rev-vdW-DF2 run on CH3 adsorbed on Mo(110) with a precoverage of 12.5 CO nm⁻², slab area 1.12 × 10⁻¹⁴ cm² per cell finished: shortest bond from adsorbate C to surface Mo = 2.29 Å, shortest bond from adsorbate H to surface Mo = 2.13 Å, longest C-H bond length within the adsorbate = 1.13 Å